Calculated properties

## (001) SrMgGe$_3$ surface (space group #63), 4.0 Å thick film
PBEsol results
surface formation energy: 0.77 J/m2